DFT results

When a C atom (bonded to 2 H, N and C) of intact adsorbed (3-aminopropyl)triethoxysilane on Ru(0001), with a quarter layer of O in hcp hollows (2×2) (coverage 0.57 per nm²) is calculated with RPBE ΔSCF on r²SCAN+rVV10 geometries (remark: its lab check passed, but had no case like this), the core-level C 1s binding energy (from the Fermi level, calibrated to one measured line) is 285.92 eV. When a C atom (in C2H6InO; bonded to 3 H and O) of the adsorbed product of the step O-InMe2* + H2O2 → O-InMe(OMe)* + H2O (earlier: InMe3 binds at O-H and loses Me as CH4) on hydroxylated bixbyite In₂O₃(111) surface with 3.4 bridging OH groups per nm² (coverage = 0.56/nm2) is calculated with PBEsol ΔSCF on r²SCAN+rVV10 geometries (remark: its lab check passed, but had no case like this; the product may have lower forms), the core-level C 1s binding energy (from the vacuum level of the adsorbate-free surface, calibrated to one measured line) is 290.44 eV. We ran HSE06 ΔSCF on r²SCAN+rVV10 geometries on a C atom (bonded to 3 H and N; one of 8 alike) of intact adsorbed Zr(NMe2)4 on dried a-SiO₂ with strained, exposed Si atoms and 1.4 free OH groups per nm² (coverage = 0.69/nm2) (remark: its lab check passed, but had no case like this; one small patch, and a learned potential made the glass; the surface is metastable, as it has a lower form) and found that its core-level C 1s binding energy (from the vacuum level of the adsorbate-free surface, calibrated to one measured line) is 291.74 eV. We ran HSE06 ΔSCF on r²SCAN+rVV10 geometries on a C atom (in a molecule with no bond to the surface; bonded to 3 H and Pt; one of 3 alike) of intact adsorbed Pt(MeCp)Me3 on amorphous Al2O3 with 7.2 OH per nm² (coverage 0.90 per nm²) (remark: its lab check passed, but had no case like this; one small patch, and a learned potential made the glass; the surface is metastable, as it has a lower form) and found that its core-level C 1s binding energy (from the vacuum level of the adsorbate-free surface, calibrated to one measured line) is 288.75 eV. When a C atom (in C2H6ClSi; bonded to 3 H and Si; one of 2 alike) of reacted SiMe3Cl (split into C2H6ClSi (on C and Si) and CH3 (on Si)) on bare 4H-SiC(11-20) (coverage 0.93 per nm²) is calculated with HSE06 ΔSCF on r²SCAN+rVV10 geometries (remark: its lab check passed, but had no case like this; other products may be lower), the core-level C 1s binding energy (from the vacuum level of the adsorbate-free surface, calibrated to one measured line) is 289.98 eV and the core-level C 1s binding-energy shift (relative to the substrate's own line) is 2.09 eV. When a C atom (bonded to N and 2 C; C-N 1.35 Å, C-C 1.40 to 1.41 Å) of intact adsorbed benzotriazole on hydroxylated monoclinic ZrO₂ (1̄11) facet with 4.5 μ-OH groups per nm² (coverage = 0.75/nm2) is calculated with PBEsol ΔSCF on r²SCAN+rVV10 geometries (remark: its lab check passed, but had no case like this; at best metastable, as a reacted form is lower; a bond of the surface opens), the core-level C 1s binding energy (from the vacuum level of the adsorbate-free surface, calibrated to one measured line) is 290.98 eV. When a C atom (in a molecule with no bond to the surface; bonded to 3 H and C) of intact adsorbed Si(nPr)Cl3 on Cu(111) (clean surface) (coverage = 1.14/nm2) is calculated with RPBE ΔSCF on r²SCAN+rVV10 geometries (remark: its lab check passed, but had no case like this; at best metastable, as a reacted form is lower), the core-level C 1s binding energy (from the Fermi level, calibrated to one measured line) is 284.56 eV. When a C atom (bonded to 3 H and O) of intact adsorbed MeOH on hydroxylated β-Ga₂O₃(010) (5.8 terminal OH/nm², 5.8 bridging OH/nm²) (coverage = 0.73/nm2) is calculated with r²SCAN ΔSCF on r²SCAN+rVV10 geometries (remark: its lab check passed, but had no case like this), the core-level C 1s binding energy (from the vacuum level of the adsorbate-free surface, calibrated to one measured line) is 291.93 eV. We ran r²SCAN ΔSCF on r²SCAN+rVV10 geometries on a C atom (in C3H9O3Sn; bonded to 3 H and O; one of 3 alike) of the adsorbed product of the step O-H* + Sn(OMe)4 → O-Sn(OMe)3* + MeOH on hydroxylated w-ZnO(0001) with a bridging OH coverage of 5.6 nm⁻² (coverage = 0.92/nm2) (remark: its lab check passed, but had no case like this; the slab has an unscreened polarization field; the slab's own field lowers the top's lines by roughly 0.2 eV against the substrate's; the product may have lower forms) and found that its core-level C 1s binding energy (from the vacuum level of the adsorbate-free surface, calibrated to one measured line) is 289.50 eV. When a C atom (bonded to 3 H and N; C-N 1.45 Å; one of 4 alike) of intact adsorbed Sn(NMe2)4 on pristine C54 TiSi₂(001) (coverage = 0.64/nm2) is calculated with r²SCAN ΔSCF on r²SCAN+rVV10 geometries (remark: its lab check passed, but had no case like this; the thin slab distorts; the surface is metastable, as it has a lower form; partly dissociated, with a bond stretched by over 18%; at best metastable, as a reacted form is lower; the hole is probably overscreened in this small cell; a charge-transfer final state, so the main line may lie higher), the core-level C 1s binding energy (from the Fermi level, calibrated to one measured line) is 285.82 eV. When a C atom (in C4F6; bonded to F and 2 C; one of 2 alike) of reacted hexafluorobutadiene (rearranged) on pristine (101) facet of anatase TiO₂ (coverage = 0.86/nm2) is calculated with r²SCAN ΔSCF on r²SCAN+rVV10 geometries (remark: its lab check passed, but had no case like this; other products may be lower), the core-level C 1s binding energy (from the vacuum level of the adsorbate-free surface, calibrated to one measured line) is 294.16 eV. When a C atom (in C3NiO3; bonded to O and Ni; one of 2 alike) of the adsorbed product of the step Ni(CO)4 → Ni(CO)3* + CO on monoclinic HfO₂(1̄11) hydroxylated to 2.3 bridged and 2.3 terminal OH groups/nm² (coverage = 0.76/nm2) is calculated with HSE06 ΔSCF on r²SCAN+rVV10 geometries (remark: its lab check passed, but had no case like this; the product may have lower forms; less sure, as electrons probably drifted into a level that the hole pulls down), the core-level C 1s binding energy (from the vacuum level of the adsorbate-free surface, calibrated to one measured line) is 292.83 eV. When a C atom (in C4F3; bonded to 2 C and F) of reacted hexafluorobutadiene (split into 3 × F (on La) and C4F3 (on La and O)) on clean (0001) surface of hexagonal La₂O₃ (coverage = 0.83/nm2) is calculated with HSE06 ΔSCF on r²SCAN+rVV10 geometries (remark: its lab check passed, but had no case like this; other products may be lower; a little less sure, as it converged slowly), the core-level C 1s binding energy (from the vacuum level of the adsorbate-free surface, calibrated to one measured line) is 292.51 eV. We ran RPBE ΔSCF on r²SCAN+rVV10 geometries on a C atom (in C6H14N; bonded to H, N and 2 C; C-N 1.50 Å, C-C 1.53 to 1.54 Å) of the adsorbed product of the step SiH3(NiPr2) → SiH3* + NiPr2* on (110) surface of tungsten with a 2×1 superstructure of oxygen in threefold hollows at half-monolayer coverage (coverage = 0.88/nm2) (remark: its lab check passed, but had no case like this; the product may have lower forms) and found that its core-level C 1s binding energy (from the Fermi level, calibrated to one measured line) is 285.16 eV. We ran HSE06 ΔSCF on r²SCAN+rVV10 geometries on a C atom (bonded to 2 H, N and C; one of 4 alike) of intact adsorbed SiH2(NEt2)2 on bare MgO (100) substrate (coverage = 0.57/nm2) (remark: its lab check passed, but had no case like this) and found that its core-level C 1s binding energy (from the vacuum level of the adsorbate-free surface, calibrated to one measured line) is 289.95 eV. We ran RPBE ΔSCF on r²SCAN+rVV10 geometries on a C atom (in a molecule with no bond to the surface; bonded to 3 H and C; one of 3 alike) of intact adsorbed GaEt3 on Rh(111) (clean surface) (coverage = 1.01/nm2) (remark: its lab check passed, but had no case like this; at best metastable, as a reacted form is lower; a charge-transfer final state, so the main line may lie higher) and found that its core-level C 1s binding energy (from the Fermi level, calibrated to one measured line) is 284.42 eV. We ran r²SCAN ΔSCF on r²SCAN+rVV10 geometries on a C atom (in C6H14NSi; bonded to 2 H and C, and to Si of the surface; C-C 1.54 Å, C-surface Si 1.89 Å) of reacted SiH3(NiPr2) (split into C6H14NSi (on N and Si), H (on Si) and 2 × H (on N)) on beta-Si₃N₄ (0001) (clean surface) (coverage = 0.67/nm2) (remark: its lab check passed, but had no case like this; the surface is metastable, as it has a lower form; other products may be lower) and found that its core-level C 1s binding energy (from the vacuum level of the adsorbate-free surface, calibrated to one measured line) is 289.29 eV. We ran HSE06 ΔSCF on r²SCAN+rVV10 geometries on a C atom (in C2H8NOSn; bonded to 3 H and N; one of 2 alike) of the adsorbed product of the step (O)2Sn(NMe2)2* + H2O → (O)2Sn(NMe2)(OH)* + HNMe2 (earlier: Sn(NMe2)4 binds at O-H and loses NMe2 as HNMe2, then the grafted group loses NMe2 as HNMe2 to another O-H) on rutile SnO₂(110) hydroxylated to 4.7 terminal OH and 4.7 bridging OH per nm² (coverage = 0.78/nm2) (remark: its lab check passed, but had no case like this; one NMe2 had taken a further hydrogen beforehand, which the equation doesn't show; the product may have lower forms) and found that its core-level C 1s binding energy (from the vacuum level of the adsorbate-free surface, calibrated to one measured line) is 291.37 eV. We ran RPBE ΔSCF on r²SCAN+rVV10 geometries on a C atom (in C4H10O3P; bonded to 2 H and 2 C; one of 2 alike) of reacted BuPO3H2 (split into C4H10O3P (on Ti) and H (on Ti)) on bare TiN (100) substrate (coverage = 0.56/nm2) (remark: its lab check passed, but had no case like this; other products may be lower; the hole is probably overscreened in this small cell; a charge-transfer final state, so the main line may lie higher) and found that its core-level C 1s binding energy (from the Fermi level, calibrated to one measured line) is 286.14 eV. We ran PBEsol ΔSCF on r²SCAN+rVV10 geometries on a C atom (in C5H16NSi, which has no bond to the surface; bonded to 3 H and N; C-N 1.48 Å) of reacted SiMe3(NMe2) (turned into C5H16NSi (with H from the slab, with no bond to the surface)) on a-Ta₂O₅ with OH coverage of 4.7 nm⁻² (coverage = 0.79/nm2) (remark: its lab check passed, but had no case like this; one small patch, and a learned potential made the glass; the surface is metastable, as it has a lower form; other products may be lower) and found that its core-level C 1s binding energy (from the vacuum level of the adsorbate-free surface, calibrated to one measured line) is 291.86 eV. When a C atom (bonded to O and Co, and to 3 Co of the surface; one of 2 alike) of intact adsorbed CoCp(CO)2 on Co(0001) (clean surface) (coverage = 1.19/nm2) is calculated with r²SCAN ΔSCF on r²SCAN+rVV10 geometries (remark: its lab check passed, but had no case like this), the core-level C 1s binding energy (from the Fermi level, calibrated to one measured line) is 285.38 eV. When a C atom (in C3H7Cl2Si; bonded to 2 H and 2 C) of reacted Si(nPr)Cl3 (split into C3H7Cl2Si (on Cu and O) and Cl (on Cu)) on bare Cu₂O (111) substrate (coverage = 0.81/nm2) is calculated with PBEsol ΔSCF on r²SCAN+rVV10 geometries (remark: its lab check passed, but had no case like this; another termination may be more stable; the surface is metastable, as it has a lower form; includes a rearrangement of the slab; other products may be lower), the core-level C 1s binding energy (from the vacuum level of the adsorbate-free surface, calibrated to one measured line) is 290.40 eV. When a C atom (bonded to 3 F and C; C-F 1.33 to 1.35 Å, C-C 1.53 Å) of intact adsorbed hexafluoroacetylacetone (enol) on Pt(111) (clean surface) (coverage = 0.94/nm2) is calculated with r²SCAN ΔSCF on r²SCAN+rVV10 geometries (remark: its lab check passed, but had no case like this), the core-level C 1s binding energy (from the Fermi level, calibrated to one measured line) is 290.89 eV. When a C atom (bonded to 1 Si at 1.99 Å and 5 Ti at 2.01 to 2.10 Å; bonded to the added Si; 2.0 Å into the electrode from the electrode's outer plane) at Si on Ti's site (in the electrode's outer plane) in a stack of monoclinic HfO2(001) between Ti3AlC(001) electrodes is calculated with PBEsol ΔSCF on r²SCAN geometries (remark: atoms' shifts narrowly missed their lab check; one small model of the interface; atoms move off their sites; the stack's own moments are left out), the core-level C 1s binding energy (from the Fermi level, calibrated to one measured line) is 282.63 eV, the core-level C 1s binding-energy shift (relative to the mean line inside the electrode without the defect) is 0.28 eV, the initial-state part of the C 1s shift (relative to the mean line inside the electrode without the defect) is 0.31 eV and the final-state (screening) part of the C 1s shift (relative to the mean line inside the electrode without the defect) is -0.03 eV.